1. Si [No. 227], Re_Si at the 30° Shockley partial, Burgers vector 1/6⟨112⟩, line along ⟨110⟩, glide plane (111), core structure: glide set, with its core atoms paired along the line, one defect per 15.4 Å of line: r2SCAN (remark: this method missed its lab check) binding energy to the dislocation (positive if they attract, Fermi level 0.14 eV above the valence band) 0.38 eV, binding energy to the dislocation (positive if they attract, Fermi level 0.73 eV above the valence band) 0.32 eV
2. SiC [No. 216], substitutional N on the Si site at the C-core 90° Shockley partial, Burgers vector 1/6⟨112⟩, line along ⟨110⟩, glide plane (111), core structure: glide set, with the double-period reconstruction, one defect per 12.3 Å of line: dielectric-dependent r2SCAN hybrid on r2SCAN geometries (remark: the same calculation in r2SCAN missed its lab check in Si) binding energy to the dislocation (positive if they attract, charge +1) 3.60 eV
3. AlAs [No. 216], Cu interstitial at the Al-core 30° Shockley partial dislocation, Burgers vector 1/6⟨112⟩, line along ⟨110⟩, glide plane (111), core structure: glide set, with its core atoms paired along the line, one defect per 16.1 Å of line: HSE06 on r2SCAN geometries (remark: the same calculation in r2SCAN missed its lab check in Si; includes the potential of a charged line, which depends on the cell) binding energy to the dislocation (positive if they attract, charge +1) 0.44 eV
4. GaAs [No. 216], F interstitial at the Ga-core 90° Shockley partial dislocation, Burgers vector 1/6⟨112⟩, line along ⟨110⟩, glide plane (111), core structure: glide set, with the double-period reconstruction, one defect per 16.0 Å of line: dielectric-dependent r2SCAN hybrid on r2SCAN geometries (remark: the same calculation in r2SCAN missed its lab check in Si; includes the potential of a charged line, which depends on the cell) binding energy to the dislocation (positive if they attract, Fermi level at mid-gap, charge +1 at the core and -1 in the bulk) 1.68 eV
5. GaP [No. 216], Te_P at the P core of the Lomer edge dislocation, Burgers vector 1/2⟨110⟩, line along ⟨110⟩, glide plane (001), core structure: 5/7 ring, one defect per 15.4 Å of line: r2SCAN (remark: this method missed its lab check in Si; may be much too strong, as the cell's other dislocations add to the shear; includes the potential of a charged line, which depends on the cell; the crystal between the cell's cores is strongly sheared) binding energy to the dislocation (positive if they attract, Fermi level 1.14 eV above the valence band) 0.43 eV
6. InP [No. 216], V_In at the In core of the perfect 60° dislocation, Burgers vector 1/2⟨110⟩, line along ⟨110⟩, glide plane (111), core structure: glide set, with a 5/7 ring and a single period, one defect per 16.7 Å of line: r2SCAN (remark: this method missed its lab check in Si; includes the potential of a charged line, which depends on the cell; a neighbour fills the vacancy at the core or in the bulk) binding energy to the dislocation (positive if they attract, Fermi level 0.22 eV above the valence band) 1.77 eV, binding energy to the dislocation (positive if they attract, Fermi level 0.89 eV above the valence band) 2.50 eV
7. Au [No. 225], interstitial Cl at the dislocation whose line lies at 60° to its 1/2⟨110⟩ Burgers vector, b = 1/2⟨110⟩, line direction ⟨110⟩, slip plane (111), defect spacing of 8.7 Å along the line: RPBE on PBEsol geometries (remark: the same calculation in r2SCAN missed its lab check in other metals) binding energy to the dislocation (positive if they attract) 2.08 eV